Computed values

r2SCAN on r2SCAN+rVV10 geometries predicts that a Xe atom (no bond to the surface) of reacted XeF2 (split into Xe (with no bond to the surface) and 2 × F (on Hf)) on amorphous HfO2 with 6.7 F per nm² (coverage 0.84 per nm²) (remark: one small patch, and a learned potential made the glass; the surface is metastable, as it has a lower form; other products may be lower) has a Xe Bader charge (ground state) of 0.02 e, a q_Bader(Xe) with the core hole (hole charge included) of 0.97 e and an increase in the adsorbate's Bader electron population with the core hole (an overestimate of the charge transfer) of 0.08.